{"formula": "pre-reaction complex of the gas-phase ligand exchange MoF6 + AlCl3 → MoClF5 + AlCl2F", "case": "calculated as a singlet", "xc": "r²SCAN-D4//ωB97X-D3(BJ)", "remark": "not checked against measurements", "enthalpy relative to the separated reactants at 298 K [kJ mol⁻¹]": -45.1}
{"formula": "reactant complex of the gas-phase abstraction Ru(acac)2(CO)2 + H → Ru(CH3C(O)CHC(CH2)O)(acac)(CO)2 + H2", "case": "doublet; acac: acetylacetonate", "xc": "PW6B95-D3(BJ)//ωB97X-D3(BJ)", "remark": "not checked against measurements", "enthalpy relative to the separated reactants at 298 K [kJ mol⁻¹]": -1.2}
{"formula": "product complex of the gas-phase ligand exchange TiCpCl3 + Al(CH3)3 → Ti(CH3)CpCl2 + Al(CH3)2Cl", "case": "calculated as a singlet", "xc": "ωB97M-V//ωB97X-D3(BJ)", "remark": "not checked against measurements", "enthalpy relative to the separated reactants at 298 K [kJ mol⁻¹]": -80.0}
{"formula": "reactant complex of the gas-phase ligand exchange Ir(EtCp)(chd) + AlCl3 → Ir(chd)Cl + Al(EtCp)Cl2", "case": "singlet; chd: 1,3-cyclohexadiene", "xc": "PBE0-D3(BJ)//ωB97X-D3(BJ)", "remark": "not checked against measurements", "enthalpy relative to the separated reactants at 298 K [kJ mol⁻¹]": -75.2}